DFT results

BaGaN (Pmma, #51) was studied in r²SCAN+rVV10, where its min. interlayer contact length equals 3.84 Å.

TaRhTe4 (Pmn21, #31) was studied in r²SCAN+rVV10, where its min. interlayer contact length equals 3.83 Å.

BiAsSe (C2/m, #12) was studied in r²SCAN+rVV10, where its min. interlayer contact length equals 3.60 Å.

NiCo2Nb4Se12 (C2/m, #12) was studied in r²SCAN+rVV10, where its min. interlayer contact length equals 3.48 Å.